Computed values

Q: What does LDA give for an ultrathin sheet of Hf2S10SnZr2 (space group C2/m) (2 monolayers)?
A: The directionally averaged hole effective mass (harmonic mean) is 0.329 m0.

Q: What does r²SCAN give for Ca6HfS3Se5 (space group Fmm2)?
A: The directionally averaged hole effective mass (harmonic mean) is 0.573 m0, the arithmetic mean of the Voigt and Reuss shear moduli is 33.43 GPa, the aggregate Young's modulus Y (VRH) is 81.78 GPa, the Ca6HfS8–Ca6HfSe8 mixing energy (Fm-3m endmembers as reference) is 9.410 meV per atom, the Poisson's ratio (Voigt–Reuss–Hill average) is 0.223 and the polycrystalline longitudinal elastic wave velocity vl is 4.934 km/s.

Task: estimate the rev-vdW-DF2 result for HfPtS12Zr4 (space group C2/m).
Answer: directionally averaged hole effective mass (harmonic mean) 0.880 m0 and Zr2PtS6–HfZr2S6 mixing energy (P-31m endmembers as reference) 4.836 meV per atom

Task: estimate the PBEsol+D3 result for ordered K0.5Na0.5Sr0.5Ca0.5Br3 (space group R3).
Answer: directionally averaged hole effective mass (harmonic mean) 0.922 m0 and KNaSr2Br6–KNaCa2Br6 mixing energy (R3 endmembers as reference) 4.329 meV per atom

Q: What does r²SCAN give for ordered Ga0.2Al0.8P0.4Sb0.1As0.5 (space group C2)?
A: The directionally averaged hole effective mass (harmonic mean) is 0.286 m0 and the GaAl4P2As3–GaAl4P2Sb3 mixing energy (Imm2 endmembers as reference) is 9.563 meV per atom.

Q: What does mBJ give for Ag3AuIn4O8 (space group R-3m) (remark: doubtful)?
A: The directionally averaged hole effective mass (harmonic mean) is 1.037 m0.

Task: estimate the r²SCAN result for AlCl6Fr2K (space group Fm-3m) (remark: doubtful).
Answer: directionally averaged hole effective mass (harmonic mean) 2.546 m0

Task: estimate the PBEsol result for Cd2O6WZn (space group P2_1/c).
Answer: directionally averaged hole effective mass (harmonic mean) 0.685 m0, arithmetic mean of the Voigt and Reuss shear moduli 54.50 GPa, aggregate Young's modulus Y (VRH) 147.4 GPa, Poisson's ratio (Voigt–Reuss–Hill average) 0.352 and polycrystalline longitudinal elastic wave velocity vl 5.360 km/s